r2SCAN+rVV10 predicts that C8H12Cl6CuN4S2 (P-1) has a total magnetic moment per atom of 0.0 μ_B/atom.